{"compound": "Ti5S8", "space_group": "C2/m", "method": "GFN1-xTB (tight binding)", "remark": "doubtful: it relaxed to a cell whose proportions differ from the given one's by over 8%", "DOS within ~0.4 eV of EF [states/eV per atom]": 1.551}
{"compound": "C1 Ta1 W2", "space_group": "R-3m, rhombohedral", "system": "aluminum at the tantalum position (Al_Ta), 1 out of 7", "method": "PBEsol", "DOS within ~0.4 eV of EF [states/eV per atom]": 0.508}